First-principles data

Within harmonic transition-state theory on r²SCAN+rVV10//rev-vdW-DF2, the reaction Si2H6* → 2 SiH3* on Ru(10-15) precovered with 2.4 Me-amd per nm² (1.69 nm² cell, Me-amd: N,N'-dimethylacetamidinate) (remark: the same calculation in rev-vdW-DF2 missed its lab check on clean surfaces' barriers; an adsorbed state may be short-lived; the barrier may be far too high, as the path may not begin at the reactant's lowest pose; only an estimate, as no saddle converged) is found to have a log10 of the site-normalized backward rate constant in s⁻¹ at unit coverages, 300 °C of 1.4.

Within harmonic transition-state theory on rev-vdW-DF2, the reaction Hf(NH3)I3* → HfI3* + NH3* on Hf/N-terminated HfN(100) (remark: this method missed its lab check on barriers; a lower minimum than the products' lies just after the saddle) is found to have a log10 of the site-normalized backward rate constant in s⁻¹ at unit coverages, 300 °C of 7.3.

Within harmonic transition-state theory on rev-vdW-DF2, the reaction Rh(CH2CHCHCH2)(Cp)* + O* → Rh(Cp)* + CH2CHCH(CH2)O* on Rh(100) (remark: this method missed its lab check on barriers; the saddle is only one stage's, and another may be higher; a lower path, on which other bonds change too, may exist; DFT didn't follow the whole path) is found to have a log10 of the site-normalized backward rate constant in s⁻¹ at unit coverages, 300 °C of -6.3.

Within harmonic transition-state theory on RPBE//rev-vdW-DF2, the bond-breaking step N₂O* → NO* + nitrogen adatom on molybdenum (110) with a preadsorbed CH₂CHCH₂ density of 2.7 nm⁻² (cell cross-section 1.12 nm^2) is found to have a log10 of the site-normalized backward rate constant in s⁻¹ at unit coverages, 300 °C of -7.0 and a log10 of the probability of reaction per impinging gas molecule at 300 °C, provided the layer does not block it of 0.0.

Within harmonic transition-state theory on RPBE//rev-vdW-DF2, the reaction SiH2I2* → SiHI2* + H* on Si-terminated Mo3Si(110) precovered with 3.0 CO per nm² (1.35 nm² cell) is found to have a log10 of the site-normalized backward rate constant in s⁻¹ at unit coverages, 300 °C of 12.6 and a log10 of the probability of reaction per impinging gas molecule at 300 °C, provided the layer does not block it of 0.0.

Within harmonic transition-state theory on rev-vdW-DF2, the surface reaction in which Ir(cod)(Cp)* splits into Ir(cyclo[CCH₂CH₂CHCHCH₂CH₂CH])(Cp)* and H* on an Ir(100) slab (cod: 1,5-cyclooctadiene) (remark: this method missed its lab check on barriers; an adsorbate's ring lies on the surface, and has nearly left its metal) is found to have a log10 of the site-normalized backward rate constant in s⁻¹ at unit coverages, 300 °C of -21.5.

the reaction Al(acac)Cl2* → Al(acac)Cl* + Cl* on Al-terminated NiAl(100) (acac: acetylacetonate) was studied in harmonic transition-state theory on rev-vdW-DF2 (remark: this method missed its lab check on barriers), where its log10 of the site-normalized backward rate constant in s⁻¹ at unit coverages, 300 °C equals 9.9 and its log10 of the reaction probability per gas-surface collision at 300 °C equals 0.0.

the reaction SiH2Cl2* → SiH2Cl* + Cl* on Si-terminated CoSi2(111) precovered with 9.0 Cl per nm² (1.12 nm² cell) was studied in harmonic transition-state theory on RPBE//rev-vdW-DF2 (remark: the surface itself rearranges; the layer rearranges into a higher form than its reference, and a lower one may exist; the barrier may be too high, as the path starts above the reactants' lowest state; may include a further rebuilding of the surface), where its log10 of the site-normalized backward rate constant in s⁻¹ at unit coverages, 300 °C equals -4.7.

Within harmonic transition-state theory on RPBE//rev-vdW-DF2, the reaction Ru(acac)2(CO)2* → Ru(acac)2(CO)* + CO* on Al/Ru-terminated RuAl(110) (acac: acetylacetonate) is found to have a log10 of the site-normalized backward rate constant in s⁻¹ at unit coverages, 300 °C of 2.5 and a log10 of the reaction probability per gas-surface collision at 300 °C of -11.1.

Within harmonic transition-state theory on rev-vdW-DF2, the reaction Ni(CH2CHCH2)(Cp)* → Ni(cyclo[CCHCHCHCH])(CH2CHCH2)* + H* on Al-terminated Ni2Al3(10-11) (remark: this method missed its lab check on barriers; an adsorbate's ring lies on the surface, and has nearly left its metal; the path may rise further; only an estimate, as no saddle converged) is found to have a log10 of the site-normalized backward rate constant in s⁻¹ at unit coverages, 300 °C of -11.2.

Within harmonic transition-state theory on r²SCAN+rVV10//rev-vdW-DF2, the reaction Si₃H₈* → SiH₃SiH₂* + SiH₃* on Si-terminated tetragonal WSi₂(112) precovered with 4.8 CH₃ per nm² (cell cross-section 1.24 nm^2) (remark: the same calculation in rev-vdW-DF2 missed its lab check on clean surfaces' barriers; the layer rearranges into a higher form than its reference, and a lower one may exist; the barrier may be too high, as the path starts above the reactants' lowest state; DFT didn't follow the whole path) is found to have a log10 of the site-normalized backward rate constant in s⁻¹ at unit coverages, 300 °C of 1.6.

Within harmonic transition-state theory on r²SCAN+rVV10//rev-vdW-DF2, the reaction Ti(cyclo[CCHCHCHCH])(CH3)2(Cp)* → Ti(CH3)2(Cp)* + cyclo[CCHCHCHCH]* on Si/Ti-terminated C54-TiSi2(131) (axes a < b < c) (remark: the same calculation in rev-vdW-DF2 missed its lab check on barriers) is found to have a log10 of the site-normalized backward rate constant in s⁻¹ at unit coverages, 300 °C of -13.7.

Within harmonic transition-state theory on optB88-vdW//rev-vdW-DF2, the reaction SiH3CH3* → CH3* + SiH3* on Si-terminated MnP-type RhSi(011) (axes b < a < c) precovered with 20.2 Rh per nm² (cell cross-section 1.58 nm^2) (remark: the same calculation in rev-vdW-DF2 missed its lab check on clean surfaces' barriers; the path may rise further; only an estimate, as no saddle converged; further bonds break past the saddle) is found to have a log10 of the site-normalized backward rate constant in s⁻¹ at unit coverages, 300 °C of -0.5 and a log10 of the reaction probability per gas-surface collision at 300 °C of 0.0.

Within harmonic transition-state theory on rev-vdW-DF2, the reaction Cu(dmap)2* → Cu(dmap)* + dmap* on Al-terminated θ-CuAl2(001) precovered with 10.9 O per nm² (1.83 nm² cell, dmap: 1-dimethylamino-2-propoxide) (remark: this method missed its lab check on clean surfaces' barriers; the surface itself rearranges; the layer rearranges into a lower form than its reference; the layer has a lower arrangement that the search missed; the layer rearranges into a higher form than its reference, and a lower one may exist) is found to have a log10 of the site-normalized backward rate constant in s⁻¹ at unit coverages, 300 °C of -12.4.